Calculated properties

Calculations on Al5InN5As (space group Cm, No. 8) with r2SCAN meta-GGA yield an average distance d_avg from In to the 3 nearest atoms of 2.148 Å and an average distance d_avg from Al to the 3 nearest atoms of 1.934 Å.
With r2SCAN meta-GGA, we obtain for Zr4Rh4InGa3 (space group Imm2, No. 44) an average distance d_avg from In to the 3 nearest atoms of 2.635 Å.